DFT results

1. BaMoO3 in C2221: r2SCAN+U shifted to the HSE06 gap calculated absorption onset relative to the band gap 0.13 eV, direct-transition absorption onset at α = 10 × 10⁴ cm⁻¹ 1.73 eV, coefficient of direct absorption for 589 nm light 23 per μm, ideal solar conversion efficiency of a 0.5 micron thick PV cell without phonon-assisted absorption 29.3 %
2. Pd$_{4}$Cu$_{5}$ in Immm: r²SCAN mean Bader charge on palladium atoms -0.23 e, mean Bader charge on copper atoms 0.18 e
3. CsAs in P$\bar{6}$2m: r2SCAN+rVV10 heat of formation -0.6 eV per atom
4. Pb$_{4}$Eu$_{3}$BiO$_{14}$ in R$\bar{3}$m: r²SCAN heat of formation -1.8 eV per atom
5. YbCuSb in P63/mmc: r²SCAN occupation n_5d per Yb atom 1.9, occupation n_4f per Yb atom 13.8, Yb 4f-band center vs. E$_{F}$ (occupied states) -0.32 eV, occupation n_3d per Cu atom 9.8, Cu 3d-band center vs. E$_{F}$ (occupied states) -3.64 eV, occupation n_5s per Sb atom 1.4
6. Ba$_{2}$Ca$_{5}$ in R$\bar{3}$m: r²SCAN average volume per atom 48 Å^3/atom
7. KCeGeSe$_{4}$ in P2$_{1}$: r2SCAN+rVV10 cerium site moment 1.01 μ_B
8. TiTa$_{2}$C$_{2}$ in C2/c: r²SCAN CIELAB lightness 77, CIELAB a* -3, CIE b* 6, CIELAB chroma C* 7